When the etch step (*Si)GeHCl2 + H2O(g) → *SiH + GeHCl2(OH)(g) (H2O breaking the last Ge-Si back bond) on Si(111) with a single hydrogen atom chemisorbed on each first-layer silicon atom (A_cell = 1.15 nm²) is calculated with rev-vdW-DF2//r²SCAN+rVV10 (remark: r2SCAN+rVV10 missed its lab check on barriers), the activation barrier (from the adsorbed state) is 1.97 eV, the transition-state energy (relative to the separated reactants) is 1.73 eV and the reverse barrier (from the adsorbed products) is 1.60 eV.

We ran ωB97M-V//r²SCAN+rVV10 on the reaction O-H* + B2H6 → O-B2H5* + H2 (first ligand exchange) on α-cristobalite SiO2(101) with 4.9 single Si-OH groups per nm² (in-plane supercell area 1.63 nm²) (remark: r2SCAN+rVV10 missed its lab check on barriers; a lower path may exist; other bonds change too) and found that its activation barrier (from the adsorbed state) is 1.00 eV, its transition-state energy (relative to the separated reactants) is 0.69 eV, its reverse barrier (from the adsorbed products) is 0.71 eV and its overall barrier (largest rise from any state to a later one, desorption included) is 1.00 eV.